Relaxed structures from a DFT study of Fe on Ga's site near the interface of amorphous Al2O3 on amorphous InGa3Zn2O8

They can include metastable forms and reference structures, such as a clean host or a free molecule. Learned potentials proposed many of the starting structures, and made any amorphous part.

A periodic cell (Al52FeGa29In10O158Zn20, charge +2, net moment 1 μB), relaxed in r2SCAN:
270
Lattice="11 0 0 0 11 0 0 0 25.3497" pbc="T T T"
Ga 8.39 3.835 0.216
O 7.894 9.337 0.245
O 0.361 9.889 0.306
In 2.6 3.866 0.412
Zn 7.589 0.314 0.623
Zn 3.685 0.608 0.712
O 5.679 7.133 0.708
Ga 9.65 9.072 0.884
Ga 5.602 5.194 0.995
O 8.995 5.415 1.027
Ga 3.509 7.303 1.065
O 5.867 3.168 1.214
O 3.744 5.426 1.177
In 0.022 6.172 1.177
O 1.577 7.696 1.221
O 9.115 2.702 1.49
O 3.072 2.248 1.678
Zn 0.045 2.853 1.654
O 0.49 0.973 1.794
O 3.359 10.024 1.752
Zn 1.501 9.64 1.947
O 6.326 0.332 2.12
O 9.067 10.52 2.096
O 0.798 4.487 2.273
O 9.883 7.752 2.265
Ga 6.014 2.049 2.635
Zn 8.325 6.323 2.631
O 6.01 5.434 2.875
O 4.013 7.743 2.86
Ga 10.367 0.329 3.124
Zn 8.812 3.396 3.2
O 7.302 7.864 3.205
In 7.342 9.914 3.296
Ga 2.773 1.914 3.439
Ga 5.661 7.178 3.516
Ga 3.888 9.781 3.484
O 0.417 9.788 3.643
O 7.272 2.403 3.944
O 4.614 2.463 3.894
Zn 4.704 4.488 3.889
O 0.993 6.766 3.919
Ga 10.69 8.045 3.912
Ga 1.203 4.857 4.017
O 8.853 5.069 4.055
O 2.854 0.256 4.156
O 9.91 1.742 4.247
O 5.516 9.744 4.341
O 1.649 2.9 4.48
Zn 2.844 7.099 4.454
O 3.05 5.148 4.6
O 8.549 10.559 4.91
O 3.145 8.857 5.125
Ga 8.173 1.362 5.226
Zn 1.691 10.143 5.221
O 5.226 7.128 5.375
O 9.843 7.897 5.498
Ga 5.362 2.338 5.629
Zn 10.716 2.807 5.679
O 5.862 4.167 5.692
O 0.366 4.682 5.715
In 7.873 4.734 5.821
Ga 4.936 8.942 5.96
O 6.528 1.054 6.172
O 8.698 2.766 6.438
In 2.33 3.836 6.39
Zn 10.559 6.291 6.497
In 8.747 9.276 6.549
Zn 4.869 5.671 6.614
O 3.88 2.366 6.735
O 0.701 10.148 6.818
O 6.734 8.927 7.051
O 8.818 5.819 7.235
O 4.534 10.271 7.219
O 0.908 2.449 7.273
O 1.017 7.164 7.434
Zn 1.483 0.635 7.637
O 3.315 5.137 7.572
Ga 6.327 10.775 7.693
O 8.316 0.112 7.956
Ga 0.535 8.768 8.044
O 6.01 5.793 8.174
In 7.937 2.277 8.392
Zn 2.578 6.648 8.424
O 9.681 8.933 8.428
Ga 4.243 1.914 8.467
O 3.975 8.018 8.641
O 5.975 1.382 8.75
In 6.068 7.787 8.832
O 2.997 0.58 8.889
Ga 0.21 2.658 9.011
Zn 8.615 5.306 9.062
Ga 3.957 9.831 9.096
O 0.016 0.801 9.222
O 9.603 3.419 9.227
O 5.855 9.895 9.533
Ga 9.402 10.874 9.541
Ga 5.595 4.697 9.585
O 4.307 3.337 9.673
O 7.237 3.88 9.709
O 1.474 3.703 9.845
O 1.034 9.173 9.756
O 10.105 6.335 9.975
O 7.651 7.222 10.026
Ga 9.326 7.966 10.009
Zn 1.588 0.075 10.412
O 8.237 1.187 10.372
O 2.119 6.521 10.399
Zn 6.401 0.449 10.629
Ga 2.923 3.167 10.895
O 5.297 6.005 10.919
O 9.311 9.57 10.948
O 3.221 9.725 10.907
In 0.42 5.17 10.965
Ga 1.937 8.334 11.18
In 8.64 3.02 11.356
O 2.624 1.518 11.499
Ga 3.576 6.102 11.527
Zn 7.109 6.481 11.771
O 0.251 0.298 11.932
O 10.565 3.417 11.914
O 5.474 0.841 12.233
O 3.262 4.415 12.187
O 8.096 4.9 12.229
O 0.515 8.325 12.539
Ga 10.38 9.818 12.465
Zn 4.056 10.514 12.526
O 2.904 7.417 12.612
Ga 1.533 1.15 12.93
O 7.539 8.085 12.906
O 0.536 5.476 13.038
O 4.914 8.749 13.191
O 8.228 1.753 13.408
Ga 6.346 1.644 13.638
O 6.227 3.544 13.649
Al 10.935 3.897 13.603
Zn 4.466 4.331 13.724
O 2.45 10.762 13.676
Al 0.76 7.013 13.802
Fe 6.464 8.899 13.845
Al 7.777 4.427 13.888
O 1.05 2.531 13.966
Al 3.651 7.594 14.23
O 9.797 10.243 14.188
O 6.584 10.489 14.415
O 9.41 3.998 14.528
O 4.672 6.151 14.45
Ga 9.24 0.99 14.774
O 10.353 7.356 14.844
O 7.494 5.826 14.925
O 2.111 6.667 14.923
O 3.374 3.76 15.316
O 6.22 8.024 15.333
O 3.449 9.014 15.272
O 5.534 1.656 15.372
Al 2.311 10.39 15.418
Al 10.162 9.054 15.484
O 0.685 4.22 15.732
Al 8.892 6.665 15.708
Al 1.235 2.425 15.786
Al 2.258 5.109 15.752
Al 5.782 6.256 15.841
O 2.315 1.066 16.005
O 10.439 1.925 15.95
O 0.72 9.682 16.039
Al 6.357 0.329 16.226
O 8.155 0.456 16.175
O 8.687 8.412 16.237
Al 4.74 3.058 16.254
Al 9.868 3.728 16.339
O 5.767 4.506 16.56
O 8.169 3.118 16.864
O 9.199 5.369 16.89
Al 7.045 8.51 16.929
Al 4.203 9.059 16.884
O 5.77 9.837 16.914
O 4.352 7.326 17.127
Al 7.422 4.696 17.274
O 6.976 6.624 17.257
O 2.953 10.194 17.391
O 2.546 5.255 17.481
Al 8.201 1.535 17.602
O 4.247 2.23 17.705
O 1.557 2.617 17.725
Al 1.177 9.605 17.825
Al 2.75 1.099 17.869
O 6.55 1.079 17.967
Al 2.993 6.831 18.144
O 10.396 3.537 18.207
O 1.619 7.933 18.194
Al 1.294 4.333 18.422
O 10.482 9.168 18.469
O 1.073 0.269 18.561
O 9.489 0.94 18.626
Al 0.048 1.867 18.582
O 0.298 5.765 18.69
O 7.208 8.644 18.673
O 7.664 4.847 19.048
Al 9.621 5.104 18.994
Al 7.457 6.879 19.05
Al 5.239 1.647 19.131
Al 10.929 7.484 19.073
O 9.188 6.883 19.221
Al 9.594 10.334 19.465
O 3.52 0.902 19.575
O 4.757 9.237 19.595
O 3.574 6.694 19.787
Al 6.48 9.8 19.822
O 2.064 4.205 20.085
O 6.112 6.449 20.14
O 6.136 2.883 20.16
O 0.635 1.92 20.265
O 5.831 0.43 20.438
O 8.123 10.305 20.369
Al 1.137 0.169 20.49
Al 6.298 4.671 20.52
Al 4.943 7.742 20.617
O 2.221 9.729 20.579
Al 3.892 10.463 20.597
O 9.96 4.688 20.7
O 0.351 7.48 20.792
Al 3.082 5.442 20.887
O 10.585 10.414 20.883
Al 1.501 2.995 21.279
O 4.54 4.58 21.395
O 6.428 8.756 21.388
Al 6.745 1.694 21.494
Al 0.216 5.784 21.6
Al 1.869 8.15 21.587
O 8.421 2.34 21.919
O 3.728 8.169 21.902
O 7.348 4.867 22.023
O 1.968 6.213 21.998
Al 7.818 9.653 21.994
Al 9.006 4.174 22.098
O 1.206 0.444 22.291
O 2.888 2.426 22.256
O 0.609 3.959 22.404
O 4.088 10.91 22.419
Al 4.321 3.37 22.66
Al 10.813 10.23 22.654
O 7.154 0.134 22.797
O 5.785 2.42 22.835
O 9.275 9.06 22.79
O 9.935 5.932 22.856
Al 2.687 0.807 23.057
O 1.009 8.871 23.083
Al 6.721 5.737 23.439
O 5.165 6.39 23.364
Al 8.809 1.679 23.531
Al 4.329 7.872 23.508
Al 5.508 10.789 23.511
Al 9.404 7.435 23.551
O 10.14 0.535 23.927
O 9.415 3.536 23.896
O 7.714 7.109 23.997
Al 0.181 3.94 24.066
O 5.543 9.104 24.081
O 4.19 3.478 24.421
O 2.268 0.501 24.709
O 3.042 7.99 24.689
O 7.626 1.931 24.846
Al 5.816 2.569 24.754
O 6.755 4.554 24.813
Al 1.228 8.394 24.812
O 5.224 0.835 24.899
O 1.045 5.151 24.977
O 10.427 7.698 24.976
O 0.707 2.582 25.083
Al 6.703 8.156 25.051
Al 0.572 0.735 25.26

A periodic cell (Al52FeGa29In10O158Zn20, charge +3), relaxed in r2SCAN:
270
Lattice="11 0 0 0 11 0 0 0 25.3497" pbc="T T T"
Ga 8.389 3.848 0.227
O 7.899 9.35 0.246
O 0.364 9.9 0.307
In 2.6 3.881 0.426
Zn 7.604 0.329 0.625
Zn 3.688 0.621 0.717
O 5.675 7.143 0.703
Ga 9.654 9.082 0.887
Ga 5.603 5.202 0.995
O 9.002 5.425 1.033
Ga 3.513 7.314 1.064
O 5.877 3.178 1.218
O 3.746 5.437 1.193
In 0.028 6.182 1.182
O 1.583 7.708 1.225
O 9.113 2.709 1.498
O 3.077 2.258 1.682
Zn 0.041 2.865 1.661
O 0.497 0.986 1.801
O 3.361 10.037 1.753
Zn 1.505 9.65 1.948
O 6.331 0.338 2.112
O 9.072 10.529 2.099
O 0.81 4.496 2.274
O 9.885 7.76 2.267
Ga 6.014 2.05 2.632
Zn 8.331 6.332 2.636
O 6.015 5.439 2.873
O 4.019 7.759 2.859
Ga 10.372 0.338 3.125
Zn 8.802 3.401 3.206
O 7.303 7.874 3.203
In 7.343 9.923 3.293
Ga 2.768 1.914 3.437
Ga 5.665 7.182 3.506
Ga 3.89 9.796 3.483
O 0.418 9.795 3.645
O 4.612 2.462 3.889
Zn 4.697 4.487 3.866
O 0.993 6.77 3.926
Ga 10.692 8.054 3.91
O 7.263 2.401 3.956
Ga 1.212 4.862 4.02
O 8.853 5.073 4.062
O 2.846 0.261 4.163
O 9.908 1.746 4.25
O 5.516 9.781 4.346
Zn 2.846 7.11 4.435
O 1.652 2.908 4.481
O 3.059 5.158 4.61
O 8.539 10.564 4.919
O 3.146 8.862 5.127
Ga 8.177 1.367 5.231
Zn 1.686 10.139 5.221
O 5.235 7.144 5.366
O 9.85 7.903 5.499
Ga 5.367 2.341 5.617
Zn 10.717 2.817 5.67
O 5.852 4.171 5.682
O 0.379 4.684 5.722
In 7.858 4.742 5.819
Ga 4.936 8.955 5.945
O 6.54 1.083 6.213
O 8.704 2.776 6.44
In 2.337 3.828 6.39
Zn 10.558 6.291 6.475
In 8.752 9.276 6.548
Zn 4.844 5.68 6.572
O 3.881 2.35 6.728
O 0.69 10.13 6.82
O 6.738 8.932 7.05
O 8.818 5.829 7.223
O 4.537 10.263 7.232
O 0.907 2.438 7.269
O 0.994 7.15 7.462
Zn 1.47 0.622 7.626
O 3.331 5.119 7.589
Ga 6.329 10.766 7.701
O 8.313 0.106 7.965
O 6.014 5.792 8.122
Ga 0.527 8.762 8.056
In 7.916 2.259 8.371
Zn 2.571 6.637 8.407
O 9.672 8.938 8.45
Ga 4.234 1.875 8.45
O 3.958 8.004 8.664
O 5.963 1.354 8.784
In 6.055 7.778 8.796
O 2.98 0.557 8.89
Ga 0.203 2.641 8.998
Zn 8.623 5.277 9.026
Ga 3.953 9.818 9.1
O 0.008 0.787 9.228
O 9.593 3.395 9.233
Ga 5.56 4.667 9.492
Ga 9.398 10.852 9.543
O 5.846 9.873 9.55
O 4.293 3.304 9.654
O 7.219 3.878 9.669
O 1.462 3.684 9.844
O 1.024 9.167 9.772
O 10.059 6.309 10.009
O 7.622 7.235 10.017
Ga 9.307 7.954 10.017
Zn 1.584 0.072 10.41
O 8.227 1.162 10.384
O 2.091 6.511 10.393
Zn 6.403 0.418 10.641
Ga 2.916 3.152 10.878
O 5.269 5.952 10.857
O 3.217 9.72 10.918
In 0.411 5.152 10.957
O 9.303 9.553 10.974
Ga 1.938 8.322 11.177
In 8.658 2.995 11.319
O 2.654 1.507 11.515
Ga 3.562 6.081 11.484
Zn 7.076 6.323 11.643
O 0.259 0.301 11.938
O 10.569 3.393 11.914
O 3.245 4.405 12.174
O 8.093 4.835 12.223
O 5.512 0.777 12.305
Ga 10.4 9.816 12.466
Zn 4.039 10.504 12.52
O 2.947 7.409 12.586
O 0.535 8.323 12.559
Ga 1.54 1.155 12.933
O 7.501 7.88 12.879
O 0.52 5.463 13.035
O 4.947 8.706 13.179
O 8.206 1.765 13.433
Ga 6.34 1.726 13.642
Al 10.921 3.883 13.595
O 6.196 3.587 13.691
Zn 4.422 4.36 13.717
O 2.461 10.767 13.682
Al 0.735 6.995 13.801
Fe 6.518 8.789 13.779
Al 7.778 4.434 13.898
O 1.033 2.52 13.981
O 6.776 10.321 14.127
Al 3.627 7.571 14.227
O 9.805 10.242 14.196
O 9.405 4 14.536
O 4.662 6.152 14.482
Ga 9.219 0.976 14.777
O 10.345 7.346 14.849
O 7.489 5.838 14.93
O 2.098 6.654 14.908
O 3.362 3.76 15.316
O 6.249 8.018 15.291
O 3.451 9.005 15.253
O 5.518 1.626 15.36
Al 2.314 10.391 15.418
Al 10.185 9.047 15.485
Al 8.889 6.662 15.724
Al 1.214 2.412 15.798
O 0.673 4.209 15.752
Al 2.238 5.102 15.756
Al 5.737 6.255 15.894
O 2.307 1.065 16.012
O 10.407 1.908 15.961
O 0.735 9.677 16.043
O 8.068 0.46 16.15
Al 4.721 3.068 16.249
O 8.701 8.422 16.231
Al 9.862 3.727 16.346
Al 6.296 0.448 16.407
O 5.755 4.505 16.585
O 5.777 9.845 16.79
O 8.153 3.111 16.86
O 9.185 5.362 16.895
Al 7.073 8.532 16.913
Al 4.202 9.055 16.864
O 4.375 7.32 17.108
O 6.977 6.648 17.249
Al 7.418 4.692 17.287
O 2.974 10.195 17.381
O 2.557 5.256 17.479
Al 8.244 1.537 17.605
O 4.282 2.183 17.686
O 1.564 2.622 17.731
Al 1.189 9.605 17.834
Al 2.75 1.094 17.878
O 6.587 1.1 18.051
Al 3.008 6.829 18.145
O 10.382 3.525 18.209
O 1.639 7.932 18.18
Al 1.296 4.34 18.426
O 10.496 9.166 18.469
O 1.092 0.273 18.562
O 9.513 0.914 18.613
Al 0.06 1.867 18.596
O 0.288 5.767 18.656
O 7.197 8.682 18.65
Al 9.616 5.11 18.999
Al 7.456 6.904 19.049
O 7.663 4.857 19.05
Al 10.936 7.481 19.067
Al 5.227 1.668 19.189
O 9.186 6.899 19.207
Al 9.604 10.319 19.479
O 3.52 0.916 19.587
O 4.765 9.252 19.585
O 3.585 6.7 19.784
Al 6.486 9.813 19.845
O 2.06 4.221 20.088
O 6.114 6.465 20.131
O 6.134 2.898 20.182
O 0.643 1.926 20.27
O 8.13 10.307 20.378
Al 1.146 0.175 20.502
O 5.828 0.439 20.46
Al 6.296 4.688 20.537
Al 4.948 7.755 20.622
O 2.225 9.733 20.571
Al 3.895 10.466 20.612
O 9.966 4.703 20.698
O 0.363 7.477 20.78
Al 3.085 5.456 20.893
O 10.596 10.415 20.888
Al 1.503 3.007 21.288
O 4.541 4.593 21.396
O 6.434 8.76 21.385
Al 6.753 1.702 21.526
Al 0.224 5.793 21.611
Al 1.871 8.161 21.592
O 8.429 2.357 21.93
O 3.732 8.189 21.898
O 7.353 4.888 22.027
O 1.976 6.229 22.005
Al 7.818 9.663 22.011
Al 9.013 4.199 22.106
O 1.214 0.454 22.295
O 2.891 2.444 22.262
O 0.608 3.974 22.408
O 4.085 10.921 22.425
Al 4.322 3.392 22.674
Al 10.817 10.243 22.665
O 7.14 0.143 22.794
O 5.787 2.443 22.846
O 9.279 9.073 22.797
O 9.931 5.946 22.853
Al 2.691 0.825 23.066
O 1.01 8.879 23.082
O 5.167 6.401 23.346
Al 6.724 5.752 23.446
Al 8.836 1.716 23.547
Al 4.331 7.882 23.509
Al 5.503 10.8 23.521
Al 9.404 7.447 23.56
O 10.15 0.552 23.931
O 9.423 3.557 23.905
O 7.715 7.124 24.002
Al 0.19 3.953 24.076
O 5.546 9.112 24.081
O 4.191 3.497 24.433
O 2.27 0.514 24.715
O 3.043 7.998 24.686
O 7.633 1.944 24.846
Al 5.819 2.582 24.761
O 6.757 4.569 24.817
Al 1.23 8.403 24.815
O 5.223 0.851 24.902
O 1.053 5.168 24.978
O 10.432 7.707 24.979
O 0.709 2.595 25.091
Al 6.705 8.171 25.058
Al 0.579 0.747 25.27

A periodic cell (Al52FeGa29In10O158Zn20, charge -2, net moment 1 μB), relaxed in r2SCAN:
270
Lattice="11 0 0 0 11 0 0 0 25.3497" pbc="T T T"
Ga 8.364 3.909 0.218
O 7.87 9.376 0.204
O 0.287 9.9 0.262
In 2.502 3.897 0.434
Zn 7.588 0.341 0.717
Zn 3.608 0.669 0.683
O 5.604 7.185 0.716
Ga 9.584 9.086 0.916
Ga 5.535 5.23 0.957
Ga 3.427 7.339 1.004
O 3.676 5.466 1.142
O 8.944 5.467 1.136
O 5.778 3.191 1.196
O 1.506 7.724 1.186
In 10.981 6.183 1.255
O 8.975 2.817 1.589
O 2.988 2.28 1.665
Zn 10.918 2.851 1.695
O 3.29 10.08 1.704
O 0.351 0.97 1.756
Zn 1.43 9.713 1.898
O 8.982 10.555 2.111
O 6.266 0.346 2.157
O 0.799 4.445 2.298
O 9.853 7.794 2.309
Ga 6.026 2.089 2.61
O 5.993 5.504 2.792
Zn 8.288 6.392 2.757
O 3.917 7.805 2.777
O 7.242 7.995 3.07
Ga 10.272 0.366 3.172
Zn 8.716 3.641 3.284
Ga 5.611 7.282 3.335
Ga 3.833 9.841 3.437
Ga 2.813 2.002 3.45
In 7.277 10.011 3.463
O 0.371 9.819 3.591
O 0.937 6.705 3.823
O 7.275 2.442 3.918
O 4.638 2.524 3.856
Zn 4.763 4.564 3.904
Ga 10.695 8.059 3.949
O 2.84 0.325 4.1
Ga 1.26 4.797 4.063
O 9.993 1.888 4.246
O 8.713 5.231 4.281
Zn 2.772 7.13 4.335
O 5.406 9.752 4.374
O 1.746 2.942 4.563
O 3.095 5.21 4.659
O 8.689 10.684 4.885
O 2.946 8.908 5.03
Zn 1.593 10.34 5.137
Ga 8.296 1.516 5.202
O 5.155 7.216 5.159
Ga 5.469 2.434 5.567
O 5.89 4.246 5.604
O 9.995 7.971 5.608
O 0.505 4.7 5.8
Zn 10.685 2.908 5.865
Ga 4.621 8.852 5.975
O 6.635 1.112 6.079
In 7.805 4.986 6.195
Zn 4.799 5.843 6.4
O 8.734 2.859 6.483
In 2.422 3.862 6.538
Zn 10.736 6.326 6.593
O 4.027 2.429 6.73
In 9.115 9.563 6.678
O 0.52 10.278 6.68
O 4.524 10.454 6.978
O 7.065 9.154 7.162
O 0.938 2.455 7.422
O 1.358 7.052 7.413
Ga 6.306 10.807 7.401
O 9.196 5.695 7.481
O 6.311 6.004 7.633
O 3.639 5.093 7.741
Zn 1.471 0.573 7.77
O 4.208 8.052 7.779
Ga 0.838 8.725 7.77
O 8.828 0.246 8.065
Ga 4.43 1.925 8.45
O 10.09 8.784 8.438
In 8.028 2.236 8.478
O 6.12 1.184 8.689
Zn 2.887 6.709 8.69
Ga 3.844 9.797 8.661
In 6.182 7.823 8.76
O 3.137 0.74 8.896
Ga 5.442 4.838 8.944
O 2.006 9.551 8.877
O 7.114 4.008 9.113
Ga 0.362 2.759 9.197
Zn 8.737 5.166 9.264
O 9.64 3.23 9.521
O 5.498 9.722 9.582
O 0.252 0.892 9.68
O 4.496 3.301 9.658
O 1.632 3.966 9.786
Ga 9.589 10.951 9.764
O 4.851 6.314 9.958
O 7.777 7.287 9.956
Ga 9.492 7.919 9.95
Zn 1.894 0.062 10.37
O 10.06 6.231 10.364
Zn 6.295 0.231 10.57
O 8.203 0.998 10.561
O 2.062 6.969 10.552
Ga 3.082 3.354 10.821
O 9.891 9.51 10.94
In 0.763 5.422 11.134
O 3.003 9.825 11.296
O 2.451 1.764 11.523
In 9.149 2.579 11.65
Ga 4.538 6.315 11.787
Zn 7.891 6.308 11.781
Ga 2.231 8.289 11.849
O 5.309 1.045 12.036
O 0.016 3.53 11.962
O 3.53 4.67 12.046
O 8.258 4.429 12.169
Zn 3.691 0.165 12.513
O 6.14 6.67 12.54
O 10.325 1.093 12.818
Ga 1.098 1.575 12.812
O 8.557 7.896 12.803
Ga 9.896 9.127 12.8
O 3.541 7.477 12.914
O 0.693 8.357 12.986
O 0.639 5.656 13.264
Ga 6.245 1.711 13.447
Fe 6.71 8.347 13.432
O 1.997 0.09 13.514
O 8.078 2.086 13.666
O 6.022 3.566 13.672
Al 0.072 4.066 13.67
Zn 4.183 4.104 13.749
Al 7.821 4.054 13.839
O 6.664 10.24 13.813
O 1.304 2.873 14.076
Al 0.741 7.075 14.247
O 9.752 10.043 14.398
Ga 9.467 0.949 14.586
O 9.578 4.036 14.598
Al 3.804 7.514 14.737
O 7.524 5.572 14.816
O 4.229 5.7 14.976
O 5.72 7.659 15.104
O 3.384 9.297 15.088
Al 2.034 10.485 15.145
O 5.566 1.385 15.204
O 2.14 6.815 15.236
O 10.358 7.3 15.285
Al 6.545 10.886 15.397
O 3.323 3.438 15.51
Al 5.897 5.843 15.586
Al 8.794 6.516 15.709
Al 1.503 2.535 15.844
O 10.586 1.918 15.909
Al 2.609 5.155 15.867
Al 9.972 9.016 15.881
O 8.161 0.358 15.987
O 2.329 0.97 16.044
O 0.697 9.678 16.048
O 0.903 4.305 16.133
O 8.321 8.235 16.11
Al 4.838 2.733 16.18
Al 9.899 3.597 16.386
O 5.848 4.172 16.484
O 5.77 9.835 16.547
Al 6.617 8.236 16.701
Al 4.108 9.358 16.722
O 8.17 2.908 16.941
O 9.077 5.217 16.929
O 4.15 7.675 17.094
O 6.769 6.4 17.157
Al 7.389 4.468 17.327
Al 8.086 1.258 17.505
O 2.729 5.338 17.619
O 2.961 10.212 17.64
O 4.392 1.983 17.68
O 1.646 2.549 17.813
Al 1.2 9.637 17.781
Al 2.776 1.039 17.917
O 10.402 3.484 18.217
Al 1.267 4.375 18.208
Al 2.968 7.003 18.175
O 1.499 7.973 18.237
O 10.299 9.139 18.166
O 6.64 0.657 18.333
O 6.943 8.569 18.443
O 9.461 0.855 18.538
O 0.991 0.222 18.605
Al 0.033 1.83 18.558
O 0.214 5.765 18.577
Al 9.563 5.081 18.944
Al 7.345 6.871 18.907
Al 10.845 7.464 18.959
O 7.602 4.801 19.064
O 9.086 6.888 19.103
Al 5.231 1.582 19.213
Al 6.48 10.09 19.354
Al 9.554 10.269 19.368
O 3.501 0.944 19.676
O 4.842 9.373 19.682
O 3.545 6.838 19.816
O 1.955 4.278 20.034
O 6.06 2.939 20.125
O 6.056 6.467 20.07
O 8.047 10.08 20.234
O 0.563 1.905 20.278
Al 1.08 0.161 20.492
Al 6.248 4.728 20.497
O 5.822 0.492 20.625
O 2.2 9.752 20.596
O 9.877 4.715 20.672
O 0.29 7.508 20.682
Al 5.006 7.845 20.656
Al 3.876 10.485 20.684
Al 3.019 5.498 20.803
O 10.528 10.344 20.802
Al 1.404 3.07 21.22
O 4.456 4.616 21.372
Al 6.659 1.85 21.476
Al 0.14 5.838 21.529
Al 1.832 8.155 21.536
O 6.35 8.559 21.661
O 1.898 6.254 21.938
O 3.688 8.229 21.904
Al 7.698 9.569 21.898
O 8.339 2.353 21.971
O 7.275 4.896 22.019
Al 8.962 4.231 22.139
O 2.775 2.467 22.24
O 1.113 0.398 22.292
O 0.508 3.995 22.393
O 4.015 10.95 22.487
Al 10.723 10.181 22.607
Al 4.214 3.419 22.657
O 9.19 9.059 22.726
O 5.709 2.486 22.839
O 9.866 6.044 22.759
O 7.197 0.096 22.863
Al 2.581 0.847 23.049
O 0.911 8.827 23.039
Al 6.652 5.773 23.439
O 5.075 6.386 23.425
Al 8.524 1.359 23.458
Al 4.296 7.913 23.496
Al 5.469 10.806 23.533
Al 9.323 7.476 23.552
O 10.029 0.484 23.877
O 9.324 3.78 23.931
O 7.655 7.11 24.049
Al 0.09 3.977 24.068
O 5.453 9.151 24.167
O 4.094 3.501 24.418
O 2.96 8.013 24.639
O 2.164 0.575 24.703
Al 5.756 2.612 24.762
O 6.689 4.579 24.815
Al 1.132 8.386 24.782
O 5.166 0.883 24.89
O 7.582 1.925 24.857
O 0.967 5.179 24.992
O 10.344 7.704 24.986
O 0.553 2.602 25.08
Al 6.654 8.2 25.076
Al 0.451 0.757 25.233
